First-principles data

[r2SCAN] a-In-Ga-O (cation ratio In:Ga = 1:1), O atom (bonded to 2 In and 1 Ga; to 1 In and 2 Ga without the defect; 2.72 Å from the defect) at an O vacancy (charge +2; the missing O was bonded to 1 In and 2 Ga; nearest metals In at 2.1 Å, Ga at 2.2 Å, Ga at 2.3 Å, Ga at 2.7 Å and Ga at 3.2 Å) (remark: such values missed their lab check; a learned potential made the glass; includes a lasting rearrangement of the glass): quadrupole coupling C_Q of ¹⁷O = 5.89 MHz, field-gradient asymmetry η = 0.67
[optB88-vdW//rev-vdW-DF2] adlayer of COD on Cu(111), 0.9 nm² cell, cod: 1,5-cyclooctadiene (remark: not checked against measurements): mean adsorption energy per adsorbate (negative if bound) (1.1 per nm²) = -0.85 eV, mean adsorption energy per adsorbate (negative if bound) (2.2 per nm²) = -0.88 eV
[r²SCAN with semicore states] low-density a-InGaZnO4 (ρ = 4.75 g/cm³), O atom (bonded to 1 In, 1 Ga and 1 Zn at 1.85 to 2.12 Å), defect-free, quenched sample 1 (remark: such values missed their lab check; a learned potential made the glass): quadrupole coupling C_Q of ¹⁷O = 3.67 MHz
[r2SCAN] substitutional Ti at the Hf site in an amorphous HfO2 stack between Ti3AlC(001) electrodes, 2.2 Å from the electrode's outer plane at interface 1, at a site bonded to 1 Al + 5 O, 7.2×10¹³ per cm² (remark: one site in one model): number of Bader electrons that the electrode gains from the defect = -0.20, length of the Ti atom's shortest bond, to O = 1.89 Å, Bader charge of the Ti atom = 1.73 e
[r2SCAN] Zr2SnC MAX phase, r2SCAN structure: ballistic conductance per area (across the (0001) plane) = 0.349 ×10¹⁵ S/m², ballistic conductance per area (across the (10-10) plane) = 0.550 ×10¹⁵ S/m², ballistic conductance per area (across the (11-20) plane) = 0.555 ×10¹⁵ S/m², ballistic conductance per area (across the (10-11) plane) = 0.551 ×10¹⁵ S/m²
[ωB97M-V//ωB97X-D3(BJ)] the gas-phase dissociative electron attachment e⁻ + HfH(NMe2)2 → Hf(NMe2)2 + H⁻ (remark: not checked against measurements): thermochemical threshold energy at 0 K = 2.18 eV
[PBEsol ΔSCF on r²SCAN+rVV10 geometries] bare RuAl(110), N atom (bonded to 2 Ru and Al of the surface) of reacted NO (split into N (on Al and Ru) and O (on Al and Ru)), coverage 1.00 per nm² (remark: not checked against measurements; other products may be lower): core-level N 1s binding-energy shift (relative to N bonded to 3 H in gaseous NH3, after adding the adsorbate-free surface's work function) = -3.54 eV
[DD-PBE0 on HSE06 geometries] 4H-SiC (P6_3mc), complex formed by a vacant C site and Al replacing Si, 4H polytype, charge 0, spin 1/2, on the hexagonal site of C and the quasi-cubic site of Si, about Cs symmetry, nucleus: C with 4 Si at 1.87 to 1.89 Å, 4.88 Å from the atom with the most spin, mean of 2 alike: isotropic ¹³C hyperfine coupling a = 18.8 MHz, axial ¹³C hyperfine coupling b (A∥ = a + 2b) = 2.60 MHz, net spin on the atom (in its Voronoi cell) = 0.029 electrons
[B3LYP-D4/C-PCM with no outer waters] aqueous [Cu(C2H3O2)2(H2O)3], square pyramidal, doublet, ligand bound by 2 carboxyl O; ligand, in any protonation state: acetate: O-H bond length of the most positive H = 0.971 Å, zero-point energy = 459.3 kJ/mol, coordination number of Cu = 5
[rev-vdW-DF2] SO2 on θ = 0.25 ML O (fcc hollows, 2×2) on Ir(111), coverage 0.98 per nm², intact (remark: a bond of the surface opens): shortest bond from adsorbate S to surface O = 1.56 Å
[HSE06 on r²SCAN geometries] 4H-SiC (P63mc) with Al on 2.78% of the Si sites (1.3×10²¹ cm⁻³), periodic array of neutral dopants, site beside 4 C (hexagonal), at the undoped r2SCAN lattice, site symmetry 3m, no spin-orbit coupling (remark: not checked against measurements): calculated band gap of the undoped host = 3.137 eV
[transition-state theory on RPBE//r²SCAN+rVV10] Si(111) whose top-layer Si atoms each carry one H, etch step (*Si)SiH2F + HCl(g) → *SiH + SiH2ClF(g) (HCl breaking the last Si-Si back bond), 1.15 nm² cell (remark: r2SCAN+rVV10 missed its lab check on barriers): log10 of the rate of crossing the barrier in s⁻¹ (from the gas at 1 Torr, per free site, 25 °C) = -23.0, log10 of the rate of crossing the barrier in s⁻¹ (from the gas at 1 Torr, per free site, 250 °C) = -12.2, log10 of the rate of crossing the barrier in s⁻¹ (from the gas at 1 Torr, per free site, 600 °C) = -6.3
[harmonic transition-state theory on optB88-vdW//rev-vdW-DF2] reaction Ti(cyclo[CCHCHCHCH])(CH3)2(Cp)* → Ti(CH3)2(Cp)* + cyclo[CCHCHCHCH]* on Si-terminated C54-TiSi2(111) (remark: the same calculation in rev-vdW-DF2 missed its lab check on barriers; the path may rise further; only an estimate, as no saddle converged): log10 of the forward rate constant in s⁻¹ (200 °C) = 3.7, log10 of the forward rate constant in s⁻¹ (300 °C) = 5.3, log10 of the forward rate constant in s⁻¹ (400 °C) = 6.4
[rev-vdW-DF2] reaction Al(iPr-amd)* → Al* + iPr-amd* on Al/Co-terminated CoAl(110), iPr-amd: N,N'-diisopropylacetamidinate (remark: this method missed its lab check; the program warned about an electronic state; DFT didn't follow the whole path): activation barrier from the adsorbed reactant = 1.99 eV
[r²SCAN ΔSCF on r²SCAN+rVV10 geometries] amorphous SiO2 bearing 4.1 OH groups per square nanometer, B atom (bonded to 3 F, and to O of the surface) of intact adsorbed BF3, coverage 0.69 per nm² (remark: not checked against measurements; one small patch, and a learned potential made the glass; the surface is metastable, as it has a lower form; at best metastable, as a reacted form is lower): core-level B 1s binding-energy shift (relative to B bonded to 3 F in gaseous BF3) = -2.21 eV, initial-state part of the B 1s shift (relative to B bonded to 3 F in gaseous BF3) = -0.52 eV, final-state (screening) part of the B 1s shift (relative to B bonded to 3 F in gaseous BF3) = -1.69 eV
[rev-vdW-DF2//r²SCAN+rVV10] fluorinated wurtzite ZnO(10-10), with 11.9 F per nm², ligand transfer F* + SiCl(CH3)3 → Cl* + SiF(CH3)3, which hands Cl to a top Zn atom (originally bonded to 4 F and 1 O), 1.34 nm² cell (remark: not checked against measurements; the surface is metastable, as it has a lower form): adsorption energy before reaction (negative if bound) = -0.50 eV, reaction energy (from the separated reactants to the separated products) = -0.89 eV, reaction energy (from the separated reactants to the adsorbed products, before desorption) = -0.89 eV, desorption energy of the gaseous product = 0.01 eV